First-principles data

Y₈NTe₄Se₃ in R3̄m, No. 166
functional: r2SCAN+rVV10
energy of formation: -1.75 eV/atom

Ti₂NbRh₂Al₅ in P4/mbm, No. 127
functional: r2SCAN meta-GGA
electrons per atom (filled shells, Al 3p): 2.3
band centre from the Fermi level (filled shells, Al 3p): -3.75 eV

NaPb in I4₁/acd, No. 142
functional: r2SCAN meta-GGA
elastic constant (C11): 30.1 GPa
elastic constant (C12): 9.8 GPa
elastic constant (C13): 12.6 GPa
elastic constant (C33): 31.4 GPa
elastic constant (C44): 13.0 GPa
elastic constant (C66): 10.7 GPa

Hf₃Nb₂B₆ in Cmmm, No. 65
functional: r2SCAN meta-GGA
volume: 11.5 Å³/atom

Ba2Au6Ge in P-3m1
functional: r2SCAN meta-GGA
reflectance (450 nm): 50 %
reflectance (550 nm): 60 %
reflectance (633 nm): 59 %
reflectance (650 nm): 59 %

K₂TlMnBr₆ in P1̄, No. 2
functional: r2SCAN+U+rVV10
energy of formation: -1.36 eV/atom

Pd₁₂AlSb₃ in P4/mmm, No. 123
functional: r2SCAN meta-GGA
unscreened plasma energy of free electrons: 3.21 eV
least unscreened plasma energy over polarisations: 2.60 eV
plasmonic quality −ε1/ε2 at 633 nm: 0.11
sunlight absorbed by an opaque piece: 38 %
daylight through a 10 nm film: 15 %
width of hyperbolic range: 0.00 eV

YRhCuGe₂ in I4̄m2, No. 119
functional: r2SCAN meta-GGA
shear modulus: 45.4 GPa
Young's modulus: 122 GPa
Poisson ratio: 0.34
density: 7.75 g/cm³
hydrostatic bulk modulus: 125 GPa
universal anisotropy index: 0.32

Sr₃AgZn₃ in C2/m, No. 12
functional: r2SCAN meta-GGA
states at the Fermi level: 0.72 per eV per atom

NaCu(CO₃)₂ in R3̄, No. 148
functional: r2SCAN meta-GGA
hole mass (in the ab plane): 2.8 m_e

Pt₃Cu₁₂Au in P4/mmm, No. 123
functional: r2SCAN meta-GGA
states at the Fermi level: 0.29 per eV per atom

Sc₃VO in P4/mmm, No. 123
functional: r2SCAN meta-GGA
mean Bader charge (Sc): 1.19 e
mean Bader charge (V): -2.01 e
mean Bader charge (O): -1.57 e

Fe4Ni7Ir in P-1
functional: r2SCAN meta-GGA
electrons per atom (filled shells, Fe 3d): 6.6
band centre from the Fermi level (filled shells, Fe 3d): -3.21 eV
electrons per atom (filled shells, Ni 3d): 8.8
band centre from the Fermi level (filled shells, Ni 3d): -2.29 eV
electrons per atom (filled shells, Ir 5d): 8.1
band centre from the Fermi level (filled shells, Ir 5d): -3.49 eV

Mn₂O₃ in C2/c, No. 15
functional: r2SCAN+U
bulk over shear modulus: 2.13
longitudinal sound speed: 7.19 km/s
transverse sound speed: 3.86 km/s
mean sound speed: 4.31 km/s
Debye temperature: 589 K
minimum lattice thermal conductivity: 1.7 W/(m K)

Ti₃V₂Ga₃ in Immm, No. 71
functional: r2SCAN meta-GGA
calculated band gap: 0.00 eV

Zr₃Fe in Immm, No. 71
functional: r2SCAN meta-GGA
states at the Fermi level per eV per atom of its element (Zr 4d): 0.85
states at the Fermi level per eV per atom of its element (Fe 3d): 0.45